compound, space group, functional, result
SmMn6Sn6, P6/mmm, r²SCAN, Sm site magnetic moment without 4f moments -0.21 μB; Mn site magnetic moment without 4f moments 3.79 μB
Tb8CrTe13Cl, Cmc21, r²SCAN+rVV10, Cr site magnetic moment without 4f moments 3.08 μB
PrMgSn, Pnma, r²SCAN, Pr site magnetic moment without 4f moments 0.26 μB; Mg site magnetic moment without 4f moments 0.04 μB; Sn site magnetic moment without 4f moments -0.04 μB
BaNdMn2O6, P4/mmm, r²SCAN+U, Mn site magnetic moment without 4f moments 3.11 μB
Tb7RuI12, R-3, r²SCAN+rVV10, Ru site magnetic moment without 4f moments -0.09 μB
Tb2Co2I, P6_3/mmc, r²SCAN, Tb site magnetic moment without 4f moments -0.08 μB; Co site magnetic moment without 4f moments 1.66 μB
Nd2US5, Pnma, r²SCAN, U site magnetic moment without 4f moments 1.86 μB
Cs3Sm3PuS8, R-3m, r²SCAN+rVV10, Pu site magnetic moment without 4f moments 4.01 μB
NdCo12B6, R-3m, r²SCAN, Nd site magnetic moment without 4f moments -0.09 μB; B site magnetic moment without 4f moments -0.07 μB
Rb2Er2PaS6, C2/m, r²SCAN+rVV10, Pa site magnetic moment without 4f moments 0.91 μB
Tb6Mn23, Fm-3m, r²SCAN, Tb site magnetic moment without 4f moments 0.13 μB
HoFe6Ga6, Immm, r²SCAN, Ho site magnetic moment without 4f moments -0.15 μB